{"formula": "SrLa5Au6", "sg": "Cmmm", "case": "(010) surface, 7.9 Å film", "xc": "SG4", "remark": "doubtful: it includes the strain energy of another functional's geometry", "surface energy σ [J/m²]": 0.90}
{"formula": "ordered ReS0.5Se0.5Te", "sg": "P-1, no. 2", "case": "2D sheet, 2-layer stack", "xc": "rVV10", "IP [eV]": 5.06}
{"formula": "Sc4Pd2NiZn", "sg": "R-3m, no. 166", "case": "(11-20) facet, 9.2 Å thick film", "xc": "optPBE-vdW", "remark": "doubtful: it includes the strain energy of another functional's geometry", "surface energy σ [J/m²]": 1.29}
{"formula": "La2Pt3As", "sg": "Fmmm, no. 69", "xc": "HSEsol", "D(E) averaged from about 0.4 eV below to about 0.4 eV above E_F [states/eV per atom]": 0.349}
{"formula": "SnS2", "sg": "R-3m, no. 166", "case": "substitutional iridium impurity at the tin site (site 1 of 2), 1 out of 12", "measured": "undoped SnS2 (CdI2 type, berndtite, P-3m1): band gap 2.2 eV", "xc": "DD-r²SCANH", "theoretical widest gap in the density of states around E_F [eV]": 1.369, "theoretical energy separation between the highest filled and lowest empty states [eV]": 0.810, "total spin magnetic moment of the cell [μB]": 1, "largest local magnetic moment (spin contribution) [μB]": 0.510}
{"formula": "paratellurite (TeO2)", "case": "substitutional ruthenium impurity at the tellurium site, 1 out of 8", "xc": "r²SCAN+rVV10", "theoretical energy separation between the highest filled and lowest empty states [eV]": 0.562}
{"formula": "InRhO3", "sg": "Pnma", "case": "(001) surface, 10.5 Å film", "xc": "hybrid DFT (HSE06)", "IP [eV]": 5.90}
{"formula": "YPt2B", "sg": "P3_212, no. 153", "case": "substitutional nickel impurity at the platinum site, 1 out of 18", "xc": "hybrid DFT (HSE06)", "ΔE_sub [eV]": 1.31}
{"formula": "Rh5Al", "sg": "P4/mmm, no. 123", "case": "(101) facet, 10.6 Å thick film", "xc": "DFT (r2SCAN)", "electron work function [eV]": 4.53}
{"formula": "Y5Cu4Al", "sg": "P4/mmm, no. 123", "xc": "optB88-vdW", "D(E) averaged from about 0.2 eV below to about 0.2 eV above E_F [states/eV per atom]": 0.610}
{"formula": "TaRh6Pt5", "sg": "Cmmm, no. 65", "case": "(010) facet, 11.6 Å thick film", "xc": "DFT-LDA", "remark": "doubtful: it includes the strain energy of another functional's geometry", "surface energy σ [J/m²]": 2.71}
{"formula": "ordered GaP0.4As0.4Sb0.2", "sg": "C2, no. 5", "xc": "MACE-MPA-0+D3(BJ) (machine-learned potential)", "bulk elastic modulus [GPa]": 75}
{"formula": "Hf6C3N2O", "sg": "C2/m, no. 12", "case": "(100) facet, 13.7 Å thick film", "xc": "DFT (PBEsol)", "D(E) averaged from about 0.2 eV below to about 0.2 eV above E_F [states/eV per atom]": 0.234}
{"formula": "AgCu2BiF8", "sg": "I422, no. 97", "case": "neutral silver on the copper site, 24 atoms per supercell, pure elements as reference", "xc": "hybrid DFT (HSE06)", "remark": "doubtful: it includes the strain energy of another functional's geometry", "energy of formation [eV]": 2.29}
{"formula": "Hf3Ti3GeSi2", "sg": "P31m, no. 157", "case": "substitutional zirconium impurity at the hafnium site, 1 out of 9", "xc": "optB88-vdW", "remark": "doubtful: it includes the strain energy of another functional's geometry", "ΔE_sub [eV]": -0.15}
{"formula": "Cu2SnTe3", "sg": "Cm", "case": "Zn substituting for Cu, 1 in 10", "xc": "DFT (r2SCAN)", "ΔE_sub [eV]": -0.20}